DFT results

* In(101) on ZrSiO4(100) (zircon structure): r2SCAN+rVV10 vertical distance across the interface 2.29 Å